Computed values

subsurface interstitial B under the Ir(100) surface, 1.7 B atoms/nm², most stable site 2.15 to 4.3 Å deep | rev-vdW-DF2 (remark: this method missed its lab check on pure metals; the real surface reconstructs, unlike this one) | formation energy of absorbed B from gas-phase BH3 with 3/2 H2(g) as by-product (negative means exothermic): -0.41 eV | energy relative to adsorbed B: 2.05 eV
subsurface interstitial B under the Si-terminated MnP-type RhSi(011) surface, axes b < a < c, 1.3 B atoms/nm², most stable site 2.15 to 4.3 Å deep | rev-vdW-DF2 (remark: this method missed its lab check on pure metals) | formation energy of absorbed B from gas-phase BH3 with 3/2 H2(g) as by-product (negative means exothermic): 0.15 eV | energy relative to adsorbed B: 0.23 eV
interstitial O in the subsurface of Ni/Si-terminated NiSi(010), axes b < a < c, 1.7 O atoms/nm², most stable site 2.15 to 4.3 Å deep | RPBE on rescaled rev-vdW-DF2 geometries (remark: the same calculation in rev-vdW-DF2 missed its lab check on pure metals; metastable, as a structure with a displaced host atom lies lower) | oxygen absorption energy from H2O gas with release of H2 gas (positive = endothermic): 2.63 eV | energy relative to adsorbed O: 3.47 eV
subsurface S interstitial in Pd(100), areal sulfur concentration 1.6 nm⁻², lowest-energy configuration with the atom 2.15–4.3 Å below the surface | rev-vdW-DF2 (remark: this method missed its lab check on pure metals) | sulfur absorption energy from H2S gas with release of H2 gas (positive = endothermic): 0.15 eV | energy relative to adsorbed S: 2.71 eV